Calculated properties

crystal  symmetry  case  method  remark  result
SrPbRu2O6  I-42m  -  r2SCAN meta-GGA  -  magnetic moment per atom 0.41 Bohr magnetons per atom
ZrRuN2  R-3m  +3% uniaxial strain along [11-20]  LDA (VWN)  -  computed minimum direct band gap 0.704 eV
HgCd3S2Se2  Pmm2  -  DFT (PBEsol)  doubtful: the gap is so narrow that the bands may be inverted  directional harmonic mean hole mass ⟨1/m$_h$*⟩⁻¹ 0.114 m_0
Mg4ZrSiO8  C2/m  -  DFT (PBE)  -  computed E$_{gap}$ 3.04 eV
tetragonal Zn$_2$TeS  #115  -  PET-OMat-S (machine-learned potential)  -  atomic volume 24.7 Å³/atom
rhombohedral CuCoSi$_4$  #166  at 4 gigapascals  PET-OMAD-S (machine-learned potential)  -  atomic volume 13.0 Å³/atom
SnBrI  -  sheet  PW91  doubtful  CBM depth below vacuum 3.65 eV
trigonal HfSi$_5$C$_6$  #156  -  SevenNet-l3i5+D3(BJ) (machine-learned potential)  -  bulk modulus K 195 GPa